Calculated properties

The (100) surface of MgPb in Pmma (10.7 Å film) was studied in SevenNet-0 (machine-learned potential), where its surface energy equals 0.3 J/m². Within SevenNet-0 (machine-learned potential), the (100) surface plane of ordered Ga0.5Al0.5P in P-4m2 (5.8 Å thick film) is found to have a surface energy of 0.8 J/m². Within r2SCAN, the (10-10) surface plane of hexagonal close-packed Sr (3.6 Å thick film) is found to have a surface energy of 0.4 J/m². Within r2SCAN+rVV10, the (100) surface plane of CoNiSi4 in C2/m (12.3 Å thick film) (remark: doubtful: it includes the strain energy of another functional's geometry) is found to have a surface energy of 1.8 J/m². Within LDA, the (11-20) surface plane of Si5CGe4 in R3m (5.6 Å thick film) (remark: doubtful: it includes the strain energy of another functional's geometry) is found to have a surface energy of 1.0 J/m². The (010) surface of M-YTaO4 in C2/c (5.5 Å film) was studied in PBE, where its surface energy equals 1.2 J/m². The (10-10) surface plane of MgZn2-type ZrRu2 (13.3 Å thick film) was studied in PBEsol, where its surface energy equals 2.8 J/m². Within PET-MAD-S 1.6 (machine-learned potential), the (311) surface plane of face-centered cubic Cu (12.8 Å thick film) is found to have a surface energy of 1.9 J/m². Experimentally, Cu (Fm-3m) has a mean surface energy of 1.78 J/m². Within PET-OMat-S (machine-learned potential), the (100) surface plane of ordered Hf0.5Ti0.5Ge0.5Si1.5 in C2 (8.6 Å thick film) is found to have a surface energy of 1.5 J/m². The (10-10) surface plane of Ti2CN in R-3m (4.3 Å thick film) was studied in r2SCAN (remark: doubtful: it includes the strain energy of another functional's geometry), where its surface energy equals 3.6 J/m². The (010) surface of NiSi in Pmmn (6.5 Å film) was studied in PET-OMat-S (machine-learned potential), where its surface energy equals 1.7 J/m². Within r2SCAN, the (110) surface plane of TiNbRu2 in Fm-3m (4.4 Å thick film) (remark: doubtful: it includes the strain energy of another functional's geometry) is found to have a surface energy of 2.2 J/m². Within PBEsol+D3(BJ), the (010) surface of SnSi2N4 in P21/m (7.6 Å film) (remark: doubtful: it includes the strain energy of another functional's geometry) is found to have a surface energy of 2.4 J/m². Within PBE+D3, the (010) surface of Mg2Zn3Te5 in R3m (4.4 Å film) is found to have a surface energy of 0.4 J/m². The (010) surface of Zn5S3SeTe in Imm2 (3.9 Å film) was studied in PBEsol, where its surface energy equals 0.3 J/m². Within PBE, the (010) surface plane of monoclinic ZrO2 (10.4 Å thick film) (remark: doubtful: it includes the strain energy of another functional's geometry) is found to have a surface energy of 2.3 J/m². Experimentally, ZrO2 (monoclinic, P21/c) has a mean surface energy of 2.9 J/m² (surface enthalpy, hydrated surface, averaged over facets, calorimetry on nanoparticles). Within PBE, the (001) surface plane of BaSiN2 in Cmce (3.8 Å thick film) is found to have a surface energy of 1.1 J/m². Within rigid-ion Morse (force field), the (100) surface plane of ordered Zr0.5Ti0.5O2 in Pmma (5.8 Å thick film) is found to have a surface energy of 1.6 J/m². Within SevenNet-0 (machine-learned potential), the (100) surface of Ta2NbAl9 in C2/m (8.5 Å film) is found to have a surface energy of 1.7 J/m². Within EAM (force field), the (111) surface of bcc Fe in Im-3m (8.9 Å film) is found to have a surface energy of 2.0 J/m². In experiments on Fe (Im-3m), the mean surface energy is 1.95 J/m². The (11-20) surface plane of NbVN2 in P3m1 (4.6 Å thick film) was studied in PET-OMat-S (machine-learned potential), where its surface energy equals 1.2 J/m². The (10-10) surface plane of NbMo2 in P-3m1 (15.5 Å thick film) was studied in r2SCAN+rVV10 (remark: doubtful: it includes the strain energy of another functional's geometry), where its surface energy equals 3.4 J/m². Within PBEsol, the (111) surface of fluorite-type CoSi2 in Fm-3m (6.2 Å film) is found to have a surface energy of 1.7 J/m². Within PBE, the (010) surface plane of Na2SeO4 in Fddd (5.2 Å thick film) is found to have a surface energy of 0.2 J/m². Within PBEsol, the (0001) surface plane of C40 TaSi2 (6.6 Å thick film) is found to have a surface energy of 2.6 J/m². Within SevenNet-0 (machine-learned potential), the (010) surface of VMo2GeSi5 in Cm (4.5 Å film) is found to have a surface energy of 1.1 J/m². The (100) surface of TiO2-II in Pbcn (9.0 Å film) was studied in Buckingham (force field), where its surface energy equals 2.4 J/m². As measured, TiO2 (rutile, P42/mnm) has a mean surface energy of 2.2 J/m² (surface enthalpy). The (11-20) surface plane of CaInAl2As in P3m1 (8.8 Å thick film) was studied in revPBE (remark: doubtful: it includes the strain energy of another functional's geometry), where its surface energy equals 0.4 J/m². Within PET-OMat-S (machine-learned potential), the (110) surface plane of L10 NiFe in P4/mmm (3.5 Å thick film) is found to have a surface energy of 2.4 J/m². Within r2SCAN, the (100) surface plane of LaIrSi3 in I4mm (6.4 Å thick film) (remark: doubtful: it includes the strain energy of another functional's geometry) is found to have a surface energy of 1.3 J/m². Within PBE, the (001) surface of ReSTe in F-43m (15.3 Å film) is found to have a surface energy of 0.5 J/m². The (100) surface plane of FeB-type ZrGe (7.0 Å thick film) was studied in PBE (remark: doubtful: it includes the strain energy of another functional's geometry), where its surface energy equals 2.0 J/m².